Computed values

compound & symmetry & case & functional & remark & result \\
\hline
Cd$_2$S$_2$Te$_3$Zn$_3$ & R3m & biaxially strained by +1.6% in the (0001) plane & N12 & - & volume 27 Å³ per atom \\
tricopper antimonide (Cu$_3$Sb) & I4/mmm & at the lattice parameters of Ni$_3$Sb & r2SCAN & - & resistivity times mean free path, ρλ (in the basal plane) 7.486 10⁻¹⁶ Ω m²; resistivity times mean free path, ρλ (along c) 7.546 10⁻¹⁶ Ω m² \\
Ba$_2$CdO$_3$ & P-3m1 & - & DD-RSH-CAM & - & calculated band gap 4.0 eV \\
CoNb$_2$Ni$_3$Si$_4$ & C222 & - & PBEsol & - & volume 13 Å³ per atom \\
Al$_3$BiIn$_3$P$_5$ & Cm & - & HISS & - & volume 24 Å³ per atom \\
WSi3O8 & Immm & - & SevenNet-l3i5 (machine-learned potential) & - & lowest optical phonon at the zone centre (negative if imaginary) -156.3 cm⁻¹ \\
Ag$_2$Cl$_6$Zr & R-3 & biaxially strained by +2% in the (0001) plane & LDA & - & calculated smallest direct gap 2.636 eV \\
Sr2TeI2 & P-3m1 & +2% biaxial strain in the (0001) plane & LDA & without LO-TO splitting & highest zone-center phonon 149 cm⁻¹ \\
AlAs$_3$Ga$_3$P & P3m1 & biaxially strained by +1% in the (0001) plane & r2SCAN & without LO-TO splitting & highest zone-center phonon 379 cm⁻¹ \\
GeSi$_5$Ta$_2$V & C2 & - & OFR2 & doubtful: it includes the strain energy of another functional's geometry & formation energy -0.4 eV per atom \\
calcium cyanamide (CaCN$_2$) & R-3m & - & HSE06 & - & calculated band gap 4.8 eV \\
AgHf$_2$Pd & P4/mmm & - & r2SCAN & doubtful & density of states within about 0.2 eV of the Fermi level 0.974 states/eV per atom; mean Fermi velocity 3.728 10⁵ m/s \\
LaAg2SnGe & I4mm & - & PBEsol & - & elastic constant C33 130.8 GPa; elastic constant C44 49.76 GPa; Drude plasma energy (mean over directions) 3.956 eV; Drude plasma energy (in the basal plane) 4.143 eV; Drude plasma energy (along c) 3.552 eV; resistivity times mean free path, ρλ (mean over directions) 23.72 10⁻¹⁶ Ω m² \\
CaCu$_3$Ti$_2$ & P4/mmm & at the lattice parameters of CaTi$_2$Ir$_3$ & PBEsol & - & mean distance to the nearest neighbour 2.681 Å; mean distance from the Cu site to its first shell of neighbours 2.748 Å \\
PS$_3$Sn & R-3 & - & LDA & without LO-TO splitting & highest zone-center phonon 553 cm⁻¹ \\
LiRu2B2 & P4/mbm & - & r2SCAN+SOC & - & formation energy -0.4 eV per atom \\